DFT results

Calculations on matlockite PbFCl(100) (film thickness 6.1 Å) with RPBE yield a VBM depth below vacuum of 6.35 eV.